GGA-PBEsol run on Mg2Co3Ga [R-3m], +1% biaxial strain in the (0001) plane finished: lowest optical phonon at the zone centre (negative if imaginary) = 139.6 cm⁻¹